formula & space group & system & functional & remark & result \\
\hline
1T-TiSe₂ & - & point defect Sn_Ti, 1 in 9 & SevenNet-l3i5 (machine-learned potential) & doubtful: it includes the strain energy of another functional's geometry & substitution energy 2.55 eV \\
YAlO₃ & R3̄c & (112̄0)-oriented surface, 10.6 Å film & GGA-PBE & - & ionization potential 6.45 eV \\
Ni2RuAl3 & P-3m1 & - & GGA-PBE & - & density 6.556 g/cm³; mean distance to the nearest neighbour 2.526 Å; lattice constant a 4.143 Å; lattice constant c 5.101 Å; mean distance from Ru to its 8 nearest neighbours 2.552 Å; mean distance from Ni to its 8 nearest neighbours 2.537 Å \\
rock-salt HfN & Fm-3m & S substituting for N, 1 in 16 & GGA-PBEsol & - & density of states within about 0.4 eV of the Fermi level 0.296 states/eV per atom \\